formula	space group	system	theory	remark	surface energy σ [J m⁻²]
LiAlO2	I41/amd	(110) surface, 9.6 Å film	MACE-MPA-0 (machine-learned potential)	-	1.7
CoRuP2	P21/m	(001) surface, 11.5 Å film	HSE06 hybrid DFT	doubtful: it includes the strain energy of another functional's geometry	1.8
monoclinic Ti3VC2N2(010) surface	Cm	7.4 Å thick	r2SCAN meta-GGA	-	3.2
CdSe	Pmmn	(100) surface, 6.5 Å film	MACE-MPA-0 (machine-learned potential)	-	0.3
FePd3Au	C2/c	(001) surface, 4.5 Å film	HSE06 hybrid DFT	doubtful: it includes the strain energy of another functional's geometry	1.2
trigonal Pt2Al3(11-20) surface	P-3m1	8.4 Å thick	PET-OMat-S (machine-learned potential)	-	1.3
TiIrCoSi	F-43m	(110) surface, 8.3 Å film	r2SCAN meta-GGA	not the ground state	2.1
trigonal Co2AgAl(11-20) surface	P3m1	6.7 Å thick	r²SCAN+rVV10	doubtful: it includes the strain energy of another functional's geometry	1.6
orthorhombic CoGa2Al6(001) surface	Immm	6.2 Å thick	MACE-MPA-0 (machine-learned potential)	-	0.8
rhombohedral Ti2Se3(10-11) surface	R-3c	10.3 Å thick	r²SCAN+D3(BJ)-ATM	-	1.0
MgHg4STe4	I-4m2	(100) surface, 9.1 Å film	PET-OMAD-S (machine-learned potential)	-	0.2
tetragonal FeZn2(001) surface	I41/amd	10.9 Å thick	HSEsol	doubtful: it includes the strain energy of another functional's geometry	1.9
monoclinic CsAuTeSe2(001) surface	C2/c	14.5 Å thick	PBEsol+D3	doubtful: it includes the strain energy of another functional's geometry	0.3
tetragonal RhNi4(110) surface	I4/mmm	5.4 Å thick	HSE06 hybrid DFT	doubtful: it includes the strain energy of another functional's geometry	1.6
cubic ScPdAuZn(110) surface	F-43m	11.3 Å thick	r2SCAN meta-GGA	-	1.2
Pt5Al	C2/m	(110) surface, 10.9 Å film	HSE06 hybrid DFT	doubtful: it includes the strain energy of another functional's geometry	1.9